SiO2 [P41212, tetragonal], α-cristobalite structure, tension along [001] under uniaxial stress by DFT-r2SCAN (remark: past the first instability in r2SCAN) -> volume change at 16.2% tensile strain 20.6 %, volume change at 17.5% tensile strain 20.8 %, volume change at 20% tensile strain 21.1 %, volume change at 22.5% tensile strain 21.4 %, volume change at 25% tensile strain 21.9 %, volume change at 27.5% tensile strain 22.3 %
PtSi [Pnma], MnP-type structure, axes b < a < c, in shear on (010) along [001], other stresses relaxed by DFT-r2SCAN (remark: in r2SCAN the structure is unstable, or nearly so, even before it's strained) -> relative volume change at 19.2% shear strain 1.9 %, relative volume change at 21% shear strain 2.2 %
ZrSi2 [Cmcm, orthorhombic], C49 phase (c < a < b setting), (100)[001] shear, remaining stress components relaxed to zero by DFT-r2SCAN -> relative volume change at 1.4% shear strain 0.0 %, relative volume change at 3.5% shear strain 0.2 %, relative volume change at 7% shear strain 0.7 %, relative volume change at 10.5% shear strain 1.5 %
AlN [F-43m], in shear on (111) along [-1-12], other stresses relaxed by DFT-r2SCAN (remark: past the first instability in r2SCAN) -> relative volume change at 42% shear strain -4.4 %
Ga2O3 [R-3c, rhombohedral], corundum phase, under uniaxial tensile stress in the [0001] direction by DFT-r2SCAN -> volume change at 1% tensile strain 0.6 %, volume change at 2.5% tensile strain 1.4 %, volume change at 5% tensile strain 2.8 %, volume change at 7.5% tensile strain 4.3 %, volume change at 10% tensile strain 5.8 %
KTaO3 [Pm-3m, cubic], cubic perovskite, ideal tensile test along [110], cell free to relax under zero stress in the other components by DFT-r2SCAN (remark: run without spin, though a magnetic state lies lower at the highest stress; past the first instability in r2SCAN) -> volume change at 45% tensile strain 33.8 %
CdSe [F-43m, cubic], shear plane (111), shear direction [11-2], remaining stresses zero by DFT-r2SCAN -> relative volume change at 1.4% shear strain 0.0 %, relative volume change at 3.5% shear strain -0.1 %, relative volume change at 7% shear strain -0.2 %, relative volume change at 10.5% shear strain -0.5 %, relative volume change at 14% shear strain -0.8 %, relative volume change at 17.5% shear strain -1.3 %
TiO2 [P42/mnm, tetragonal], rutile-type lattice, shear plane (110), shear direction [001], with relaxation of all other stresses by DFT-r2SCAN -> relative volume change at 1.4% shear strain 0.0 %
SnO2 [P42/mnm, tetragonal], rutile-type lattice, shear plane (110), shear direction [001], with relaxation of all other stresses by DFT-r2SCAN -> relative volume change at 21% shear strain 1.4 %, relative volume change at 24.5% shear strain 1.9 %, relative volume change at 28% shear strain 2.6 %, relative volume change at 31.5% shear strain 3.3 %
BAs [F-43m, cubic], compressed along the [111] axis, cell otherwise free to relax by DFT-r2SCAN -> volumetric strain (expansion positive) under 23.1% compressive strain -14.0 %, volumetric strain (expansion positive) under 23.6% compressive strain -14.0 %, volumetric strain (expansion positive) under 24% compressive strain -13.9 %, volumetric strain (expansion positive) under 24.5% compressive strain -13.7 %, volumetric strain (expansion positive) under 25% compressive strain -13.5 %, volumetric strain (expansion positive) under 26% compressive strain -12.1 %
W [Im-3m, cubic], ordered alloy with Ti substituting for 1 of 16 W atoms, charge-neutral W15Ti cell with Pm-3m symmetry, uniaxial tensile loading along [100], all other stress components relaxed to zero by DFT-r2SCAN -> volume change at 15% tensile strain 5.6 %, volume change at 16.4% tensile strain 5.8 %, volume change at 17.5% tensile strain 5.9 %, volume change at 18.8% tensile strain 6.0 %, volume change at 20% tensile strain 6.0 %
V2AlC [P63/mmc], MAX-phase structure, in tension along [10-10], other stresses relaxed by DFT-r2SCAN -> volume change at 1% tensile strain 0.6 %, volume change at 2.5% tensile strain 1.4 %, volume change at 5% tensile strain 2.9 %, volume change at 7.5% tensile strain 4.3 %, volume change at 10% tensile strain 5.7 %, volume change at 12.5% tensile strain 7.0 %
ZnS [P63mc, hexagonal], wurtzite-type, sheared along [1-100] on (0001) with the remaining stresses relaxed to zero by DFT-r2SCAN -> relative volume change at 1.4% shear strain 0.0 %, relative volume change at 3.5% shear strain -0.1 %, relative volume change at 7% shear strain -0.2 %, relative volume change at 10.5% shear strain -0.3 %, relative volume change at 14% shear strain -0.6 %, relative volume change at 17.5% shear strain -0.9 %
HfC [Fm-3m, cubic], tensile loading in the [111] direction, uniaxial stress state by DFT-r2SCAN (remark: past the first instability in r2SCAN) -> volume change at 17.5% tensile strain 12.2 %, volume change at 20% tensile strain 13.9 %, volume change at 22.5% tensile strain 15.5 %, volume change at 25% tensile strain 17.2 %, volume change at 27.5% tensile strain 18.9 %, volume change at 30% tensile strain 20.6 %
InP [P63mc, hexagonal], wurtzite phase, under uniaxial tensile stress in the [2-1-10] direction by DFT-r2SCAN -> volume change at 1% tensile strain 0.5 %, volume change at 2.5% tensile strain 1.1 %, volume change at 5% tensile strain 2.1 %, volume change at 7.5% tensile strain 2.9 %, volume change at 10% tensile strain 3.7 %, volume change at 12.5% tensile strain 4.2 %
Ti2N [P42/mnm, tetragonal], anti-rutile-type structure, in tension along [100], other stresses relaxed by DFT-r2SCAN -> volume change at 30% tensile strain 15.3 %, volume change at 32.5% tensile strain 17.0 %, volume change at 35% tensile strain 18.5 %, volume change at 37.5% tensile strain 20.1 %